According to DFT (r2SCAN), Nd2AlN3 [C2/c] (remark: 4f levels left out) has a theoretical band gap of 1.69 eV.
According to DFT (r2SCAN), CoNi [Pmma] has a theoretical band gap of 0.00 eV.
At the DFT (r2SCAN) level, Ti2Ni3 [Cmcm] shows a theoretical band gap of 0.00 eV.
At the an optimally tuned hybrid with spin-orbit coupling level, Mg4HfTi3N8 [R-3m] shows a theoretical band gap of 1.25 eV.
According to optB86b-vdW, SnGeSeS [Pmc21] has a theoretical band gap of 0.45 eV.
At the HSE06+D3 level, Cd3As2S8 [P-4n2] shows a theoretical band gap of 3.13 eV.
At the DFT (r2SCAN) level, Cs4CuCl5 [Pm] shows a theoretical band gap of 2.59 eV.
At the hybrid DFT (HSE06) level, TlCo3S5 [C2/m] shows a theoretical band gap of 0.79 eV.
At the hybrid DFT (HSE06) level, Lu2ZnSe4 [R-3m] shows a theoretical band gap of 2.00 eV.
At the hybrid DFT (HSE06) level, SrCaBN2F [R3m] shows a theoretical band gap of 3.63 eV.
At the HSEsol level, Ba4SnO6 [R-3c] shows a theoretical band gap of 4.19 eV.
According to DD-r²SCANH, Li2MgO2 [P-3m1] has a theoretical band gap of 8.93 eV.
According to DFT (r2SCAN), Pb2Lu2O7 [Fd-3m] has a theoretical band gap of 1.39 eV.
According to DD-RSH-CAM with spin-orbit coupling, BaWS4 [Pnna] has a theoretical band gap of 3.06 eV.
At the hybrid DFT (HSE06) level, tetragonal niobyl phosphate shows a theoretical band gap of 5.03 eV.
According to B3LYP, NaCd11Zn11BO24 [P1] has a theoretical band gap of 2.04 eV.
According to hybrid DFT (HSE06), magnesium sulphate [I41/a] has a theoretical band gap of 7.15 eV.
According to hybrid DFT (HSE06), Ba3CaH2S3 [P4/mmm] has a theoretical band gap of 3.18 eV.
At the DFT (r2SCAN) level, TiV4O12 [P213] shows a theoretical band gap of 2.04 eV.
At the r²SCAN+rVV10 level, Ra4P2S [I-42d] shows a theoretical band gap of 1.56 eV.
At the r²SCAN+rVV10 level, kurnakovite (MgB3O3(OH)5·5H2O) shows a theoretical band gap of 5.73 eV.
According to r²SCAN+rVV10, BaHfSe2 [P63/mmc] has a theoretical band gap of 0.00 eV.
At the r²SCAN+U level, Ag6Mo2O9 [R-3m] shows a theoretical band gap of 0.44 eV.
At the hybrid DFT (HSE06) level, LiAlN [P-3m1] shows a theoretical band gap of 1.25 eV.